First-principles data

Within DFT (PBEsol), Ti2WNi in Fm-3m is found to have a shear modulus of 85 GPa and a Young's modulus of 221 GPa.
A dilute Li solute in Ta3NbN4 in P-6m2 was studied in DFT (r2SCAN), where its heat of solution of Li on Ta's site equals 0.65 eV, its heat of solution of Li on Ta's site at saturation equals 2.50 eV and its change of volume by one atom of Li on Ta's site equals -2.6 Å³.
Within DFT (r2SCAN), Bi2HgTa5(001) surface in P4/mmm (remark: on the Bi side of (001), next to Bi and Ta) is found to have a barrier to splitting gaseous H2 in r2SCAN of 1.49 eV and a transition-state energy for splitting H2 in r2SCAN of 1.49 eV.
half-Heusler NiMnSb in F-43m was studied in DFT (r2SCAN), where its largest atomic moment equals 3.88 μB, its magnetisation equals 0.93 T, its size of the spin polarisation at Fermi level equals 56 % and its lead of parallel spins over the best other order equals 162 meV per magnetic atom. When it is measured, the ordered moment is 3.85 μB (half-Heusler, for Mn, spin moment only, XMCD sum rules) and the saturation magnetisation is 0.929 T (C1b).
Within r²SCAN+rVV10, La2BaGeSe2 in Cmcm is found to have a formation energy of -1.83 eV per atom.
Within DFT (r2SCAN), Al2Ir5NiSc6CsTe2 in P-4m2 is found to have a formation energy of -1.10 eV per atom.
Within DFT (r2SCAN), Ni2CuTe2(110) surface in Pmm2 (NM calculation) (remark: perhaps lowered by a distortion) is found to have a surface energy of 0.28 J/m².
GaCo6W in Fm-3m was studied in DFT (r2SCAN), where its volume equals 11.5 Å³ per atom.
ScO(NO3) in I4/m was studied in r²SCAN+rVV10, where its magnetic moment equals 0.00 μB per atom.
The (001) surface of TiMo2Au in P4/mmm was studied in DFT (r2SCAN), where its surface energy equals 1.34 J/m².
Be2Ni3 in P4/mmm was studied in DFT (r2SCAN), where its density equals 7.13 g/cm³, its energy above competing phases equals 9 meV/atom, its cohesive energy equals 4.67 eV/atom and its states at Fermi level equals 0.49 per eV per atom.
Ba3CsSi4 in P2_1/m was studied in r²SCAN+rVV10, where its formation energy equals -0.40 eV per atom.
Bi2SnIn4Te in P4mm was studied in r²SCAN+rVV10, where its density equals 7.84 g/cm³, its energy above competing phases equals 81 meV/atom, its cohesive energy equals 2.76 eV/atom and its states at Fermi level equals 0.41 per eV per atom.
Within DD-RSH-CAM with spin-orbit coupling, As2O5 in P41212 is found to have a theoretical band gap of 5.94 eV.
Within DFT (r2SCAN), GaZnBr3 in P2_1/c is found to have a volume of 32.5 Å³ per atom.
InPb2Te2Br in P2_1/m was studied in r²SCAN+rVV10, where its volume equals 33.2 Å³ per atom.